Simulation summary

| compound | symmetry | system | theory | result |
|---|---|---|---|---|
| rhombohedral N₂SiZn | R3m | (0001) biaxial strain, ε = -1.2% | LDA | energy relative to the unstrained cell 3.985 meV/atom; mean in-plane stress, positive in tension -5.315 GPa |
| PbIn2O4 | Ama2 | +2.25% shear strain between [001] and [010] | PET-MAD-S 1.6 (machine-learned potential) | energy relative to the unstrained cell 0.286 meV/atom; shear stress 0.241 GPa |
| HgS | P63mc | +1.5% biaxial strain in the (0001) plane | Stillinger-Weber (force field) | energy relative to the unstrained cell 3.868 meV/atom; mean in-plane stress, positive in tension 1.625 GPa |
| trigonal GaIn₃S₂Te₂ | P3m1 | +1.5% biaxial strain parallel to (0001), zero out-of-plane strain | optB88-vdW | energy relative to the unstrained cell 3.537 meV/atom; mean in-plane stress, positive in tension 1.143 GPa |
| CaPb2Zr3O9 | P4mm | -1.5% biaxial strain in the (001) plane, other dimensions held | PBEsol | energy relative to the unstrained cell 6.590 meV/atom; mean in-plane stress, positive in tension -4.957 GPa |
| hexagonal GaSe | P6₃/mmc | (11-20) biaxial strain, ε = +1% | PET-OMAD-S (machine-learned potential) | energy relative to the unstrained cell 1.322 meV/atom; mean in-plane stress, positive in tension 1.060 GPa |
| monoclinic As₂HKO₆ | P2₁/c | (100) biaxial strain, ε = +3.6% | PET-OMat-S (machine-learned potential) | energy relative to the unstrained cell 6.214 meV/atom; mean in-plane stress, positive in tension 1.838 GPa |
| rhombohedral GeSi | R-3m | (0001) biaxial strain, ε = +1% | Tersoff (force field) | energy relative to the unstrained cell 2.613 meV/atom; mean in-plane stress, positive in tension 1.941 GPa |
| TiW2 | Cmmm | +1.5% biaxial strain in the (001) plane, other dimensions held | MACE-MPA-0 (machine-learned potential) | energy relative to the unstrained cell 11.77 meV/atom; mean in-plane stress, positive in tension 7.485 GPa |
| orthorhombic As₂Ga₃InSb₂ | Amm2 | (010) biaxial strain, ε = +4.5% | PBE | energy relative to the unstrained cell 32.20 meV/atom; mean in-plane stress, positive in tension 3.851 GPa |
| tetragonal Si₃Sn | P-4m2 | strained +2.4% in shear between [001] and [100] | MACE-MPA-0 (machine-learned potential) | energy relative to the unstrained cell 1.600 meV/atom; shear stress 0.897 GPa |
| Ge3Si3N8 | C2 | -2% biaxial strain in the (010) plane | PBEsol | energy relative to the unstrained cell 7.793 meV/atom; mean in-plane stress, positive in tension -5.830 GPa |